DFT results

Formula & Space group & System & Functional & Remark & Result \\
\hline
BAs (F-43m) with O replacing 1.56% of the As atoms (5.7×10²⁰ cm⁻³) & - & periodic array of neutral dopants, at the undoped r2SCAN lattice, site symmetry mm2, no spin-orbit coupling & r²SCAN & not checked against measurements; another form is close in energy, and other methods may prefer it & calculated band-centre energy of the second-lowest majority-spin gap-state band, referenced to the VBM 0.66 eV; calculated lower edge of the second-lowest majority-spin in-gap impurity band relative to the valence band maximum 0.51 eV; calculated top edge of the second-lowest spin-majority impurity band in the band gap relative to the valence band maximum 0.83 eV; filling of the second-lowest majority-spin impurity band in the gap 0.0 %; O projection of the second majority-spin impurity band up from the bottom of the gap 4 %; contribution of the neighbors of O to the second-lowest majority-spin impurity band in the gap 50 % \\
a Ga vacancy with added H near the interface of Al2SiO5 on GaN(0001) & - & 3.5 Å into the GaN from interface 1, the Ga face, (0001), of GaN against Al2SiO5 & HSE06 & one site in one model & net spin moment of the cell at charge -2 0.00 μB; nearest-neighbor distance of the H atom, to N, charge state -2 1.030 Å; partial charge of the hydrogen atom from intrinsic atomic orbitals, charge state -2 0.34 e \\
orthorhombic lead zirconate & Pbam & K_Pb center, on the 4h site with 8 O neighbours at a mean 2.73 Å & HSE06 & not checked against measurements & highest thermodynamically stable charge state 3 e; lower limit of the stable charge states -1 e \\
Sb_Zn-doped Zn2SnO4 (P4122) at 12.5% site fraction, 3.1×10²¹ Sb/cm³ & - & periodic array of neutral dopants, site beside 4 O, at the undoped r2SCAN lattice, site symmetry 2, no spin-orbit coupling & LAK on r2SCAN geometries & not checked against measurements; its carriers are neither clearly free nor bound & centroid of the Sb p resonance in the conduction band relative to E_VBM 5.34 eV; bottom of the Sb p level in the conduction band (above the valence band edge) 4.45 eV; upper edge of the Sb p states within the conduction band, referred to the VBM 6.15 eV; filling fraction of the Sb p level lying in the CB 0.0 %; share on Sb of the Sb p level in the conduction band 38 % \\
reaction Zr(MeCp)(CH3)* → Zr(MeCp)* + CH3* on Al-terminated D023-ZrAl3(110) & - & - & rev-vdW-DF2 & this method missed its lab check & Ea from the adsorbed reactant 0.53 eV \\
the reaction HCHO* → CH2* + O* on Ru(0001) precovered with 11.8 O per nm² & - & 1.02 nm² cell & RPBE//rev-vdW-DF2 & not checked against measurements & reaction energy for separately adsorbed reactants and products 0.05 eV \\
β-silicon nitride & P6_3/m & vanadium-on-silicon substitution, charge 0, spin 1/2, about Cs symmetry, nucleus: Si with 4 N at 1.72 to 1.73 Å, 3.08 Å from the atom with the most spin & HSE06 & - & Voronoi spin population of the atom 0.003 electrons; integrated s spin density inside the atomic PAW sphere 0.002 electrons; Np↑ − Np↓ in the atom's PAW sphere 0.003 electrons \\
rhombohedral indium gallium zinc oxide & R3m & Ti_Zn center, ordered model, charge +2, no free-carrier scattering, 1e20 defects/cm³ & r2SCAN + T-matrix and Boltzmann transport & this method missed its lab check on dopants that give free carriers; the defect's scattering is probably a little low; the real, disordered material conducts heat much less well & avg. phonon-defect relaxation rate 1/τ_def (f = 0.5 THz) 0.011 ns⁻¹; avg. phonon-defect relaxation rate 1/τ_def (f = 1.5 THz) 2.3 ns⁻¹ \\
m-hafnium oxide & - & V_Hf-Li_i, charge -1, atom: O with 1 O at 1.49 Å, 1 Li at 2.09 Å and 1 Hf at 2.15 Å, 2.1 Å from the defect & r2SCAN ΔSCF & such values missed their lab check & ΔEB(O 1s) relative to the same site in the perfect lattice 1.60 eV; ΔEB(O 1s) relative to the perfect-crystal O site average 1.36 eV; O 1s BE shift due to initial-state effects, relative to the same lattice site in the pristine bulk 1.49 eV; final-state contribution to the O 1s core-level shift relative to the same site in the perfect crystal 0.11 eV \\
CaMgSi2O6 (amorphous) & - & reaction Mg-O + HF → Mg-F + H-O of one molecule with one Mg-O bond, at one 2 Å bond picked for a low transition state, with the attacked Mg bonded to 5 O, and the leaving O to 1 Si, 2 Mg and 1 Ca at angles of 93°, 113° and 118° to the bond & PBE0-D3(BJ) on r2SCAN+rVV10 geometries & a learned potential made the glass & calculated HOMO–LUMO gap at Γ of the initial molecule-free cell 6.59 eV \\
hexagonal hafnium diboride & P6/mmm & added Cr atom, having taken the site of one B, which it pushed off & optB86b-vdW on r2SCAN geometries & - & local magnetic moment on Cr 1.03 μB \\
clean Ir(111) surface & - & band of the symmetric C-H stretch of CH3 bonded to N (5 modes per cell) at the reacting site after the step Ti(NMe2)4 → Ti(NMe2)3* + NMe2*, 1.0 nm² cell & r2SCAN+rVV10 & such values missed their lab check in r2SCAN+rVV10; the product may have lower forms & intensity-weighted average harmonic wavenumber 2924 cm⁻¹; anharmonic frequency (Morse estimate) 2790 cm⁻¹; harmonic frequency with H replaced by D 2099 cm⁻¹ \\
first transition state for cleavage of the Si-N bond in the silicon nitride cluster model Si(OH)3-NH2 by aqueous OH⁻ & - & 2 further explicit waters, etchant at 1 mol/L, associative path; at this point: Si-O forms & ωB97M-V/SMD//B3LYP-D4 & - & Si–N(leaving group) Wiberg bond index 0.80; partial charge on the central Si from IAO population analysis 1.84 e; partial charge on the leaving nitrogen from intrinsic atomic orbital analysis -1.06 e; Wiberg bond index of the forming Si–O bond 0.21 \\
Al replacing Ni at the coincidence interface joining the Si-terminated (111) face of NiSi2 to the N-terminated (111) face of TiN & - & one solute atom per 0.88 nm², matched at 7:12 surface cells, rotated by 10.9°, TiN strained by -2.8% and -2.8% & PBEsol & not checked against measurements; an idealized interface, with no sites tried inside the TiN & energy change on moving the solute from a substitutional site in bulk NiSi2 to the most stable segregation site -1.97 eV \\
(001)-oriented polar orthorhombic Hf0.5Zr0.5O2 (space group Pca2_1) between short-circuited oxygen-terminated RuO2(100) electrodes & - & 8 cation planes thick, ordered alloy, rutile RuO2 strained to fit the film, abrupt single-domain model, polarization counted from cubic fluorite, with 1/2 N added for each outermost cation at its top interface, polarized away from the top interface, planes counted from the interface that the polarization points away from & r2SCAN+rVV10 & not checked against measurements & mean cation Bader charge q_Bader in cation plane 1 2.63 e; mean cation Bader charge q_Bader in cation plane 2 2.68 e; mean cation Bader charge q_Bader in cation plane 3 2.67 e; mean cation Bader charge q_Bader in cation plane 4 2.67 e; mean cation Bader charge q_Bader in cation plane 5 2.67 e; mean cation Bader charge q_Bader in cation plane 6 2.67 e \\
dimerized Si(100) (2×1) with a single F chemisorbed on every dimer atom & - & recoil ejection of Si from the surface, kick along the outward normal to the Si atom, which has 4 Si-Si bonds to the surface and lies 2.71 Å below the highest atom, 1.18 nm² cell at 0 K & r2SCAN molecular dynamics & not checked against measurements & residual outward Ek of escaped Si (est., E_recoil = 13.61 eV) 1.15 eV; residual outward Ek of escaped Si (est., E_recoil = 14.39 eV) 2.63 eV; residual outward Ek of escaped Si (est., E_recoil = 16.09 eV) 4.58 eV \\
the reaction Pt(MeCp)(CH3)3* + O* → Pt(CH3)3* + cyclo[C(CH3)(O)CHCHCHCH]* on Pt(111) & - & - & harmonic transition-state theory on optB88-vdW//rev-vdW-DF2 & the same calculation in rev-vdW-DF2 missed its lab check on barriers; only an estimate, as no saddle converged & log10 of the forward rate constant in s⁻¹ at 200 °C, per site at unit coverages 5.5; log10 of the forward rate constant in s⁻¹ at 300 °C, per site at unit coverages 6.7; log10 of the forward rate constant in s⁻¹ at 400 °C, per site at unit coverages 7.6; base-10 logarithm of the per-site reverse rate constant in s⁻¹ at 300 °C and unit coverages -10.3 \\
zinc-blende gallium phosphide & F-43m & Rh_Ga center, net spin 2 μB at charge 0 and 3 μB at charge -1, in a metastable form at charge 0 & HISS & such values missed their lab check & Franck–Condon shift dFC in charge state 0, from the geometry of charge state -1 0.21 eV; Huang–Rhys factor on the q = 0 potential energy surface, starting from the q = -1 structure 9.6; effective vibrational energy ħΩ of the charge 0 state along the 0/-1 configuration coordinate 20 meV; Franck–Condon shift dFC in charge state -1, from the geometry of charge state 0 0.22 eV; Huang–Rhys factor on the q = -1 potential energy surface, starting from the q = 0 structure 9.8; effective vibrational energy ħΩ of the charge -1 state along the 0/-1 configuration coordinate 21 meV \\
O vacancy decorated with 2 H atoms near the amorphous HfO2/amorphous InGaZnO4 interface & - & 2.0 Å into the amorphous InGaZnO4 from interface 2 & TASK & one site in one model; the glass itself may hold the carrier; the passivant doesn't stay bonded at the defect; the same calculation in HSE06 missed its lab check & defect level (+4/+2) above EV of a-InGaZnO4 1.84 eV \\
cubic aluminum nitride & F-43m & mode I cleavage on (100), with a stepped cut in a cell of 6.18 × 6.18 Å & PBEsol on rescaled r2SCAN geometries & not checked against measurements; may depend on the slab's thickness & relaxed work of separation W_sep for the lowest-energy structure found with r2SCAN (both surfaces combined) 7.56 J m⁻² \\
the reaction Si3H8* → SiH3SiHSiH3* + H* on Si-terminated CoSi2(111) precovered with 1.3 iPr-amd per nm² & - & 1.49 nm² cell, iPr-amd: N,N'-diisopropylacetamidinate & harmonic transition-state theory on optB88-vdW//rev-vdW-DF2 & the same calculation in rev-vdW-DF2 missed its lab check on clean surfaces' barriers; an adsorbed state may be short-lived & base-10 logarithm of the per-site reverse rate constant in s⁻¹ at 300 °C and unit coverages 0.6 \\
wet-etch reaction in which HF in water breaks the Si-Si bond of silicon modeled as a SiH2(SiH3)-SiH3 cluster & - & 6 further explicit waters, etchant at 1 mol/L, associative path & ωB97M-V/SMD//B3LYP-D4 & this method missed its lab check & ΔE_elec of the reactant complex vs. separated reactants -23.3 kJ mol⁻¹; ΔE_elec of TS1 (Si–F formation, 2 H transfers) vs. separated reactants 25.2 kJ mol⁻¹; electronic energy change on forming the intermediate adduct from the isolated reactants 14.8 kJ mol⁻¹; TS2 electronic energy relative to separated reactants (Si-Si bond breaking, H transfer) 57.8 kJ mol⁻¹; ΔE_elec of the product complex vs. separated reactants -98.4 kJ mol⁻¹ \\
3C-silicon carbide & F-43m & W_Si center, 3C polytype, charge 0, spin 1, about Td symmetry, nucleus: C with 4 Si at 1.88 to 1.89 Å, 4.78 Å from the atom with the most spin, mean of 12 alike & DD-PBE0 on HSE06 geometries & - & ¹³C isotropic hyperfine parameter a_iso 2.92 MHz; b(¹³C) (where A∥ = a + 2b) 0.28 MHz; Voronoi spin population of the atom 0.004 electrons \\
amorphous SiOCN with 11 at.% H (Si40O40N18C10H14 model) & - & reaction Si-O + CH3OH → Si-OCH3 + H-O of one molecule with one Si-O bond, at the bond with the lowest transition state found & r2SCAN on r2SCAN+rVV10 geometries & barely checked against measurements; the glass is a bond-switching model; probably about 0.2 eV too low, to judge by coupled cluster on molecules & activation energy Ea from the lowest-energy pre-reaction state at the bond 0.84 eV \\